Computed values

Ba2IrO4 (I4/mmm), F substituting for O (next to 1 Ir), 1 in 20 | HSE12s | N(E) within ~0.4 eV of EF: 0.328 states/eV per atom
La2CoGe2 (C2/m) | HSE06 | N(E) within ~0.4 eV of EF: 0.488 states/eV per atom
Ag4Sn3Se8 (R-3m) | rev-vdW-DF2 | N(E) within ~0.4 eV of EF: 0.303 states/eV per atom
B2 rhodium aluminide, Zn-for-Rh substitution (Zn_Rh), 1/32 substitution | HSE06 | N(E) within ~0.4 eV of EF: 0.205 states/eV per atom